Calculations on V_O + 2 H near the a-HfO2/a-In3GaZn2O8 interface (2.9 Å deep in a-In3GaZn2O8, measured from interface 1) with TASK (remark: one site in one model; shallow levels aren't counted; the passivant doesn't stay bonded at the defect; includes a wider rearrangement of the stack) yield a thermodynamically stable charge state with EF at the valence band maximum of amorphous In3GaZn2O8 of 4 e and a q at EF = E_CBM of amorphous In3GaZn2O8 of 2 e.

With HISS, we obtain for a vacant O site with NH introduced, near the interface of amorphous Al2O3 on amorphous In3GaZn2O8 (0.4 Å deep in a-In3GaZn2O8, measured from interface 1) (remark: one site in one model; shallow levels aren't counted; includes a wider rearrangement of the stack) a thermodynamically stable charge state with EF at the valence band maximum of amorphous In3GaZn2O8 of 4 e and a q at EF = E_CBM of amorphous In3GaZn2O8 of 0.00 e.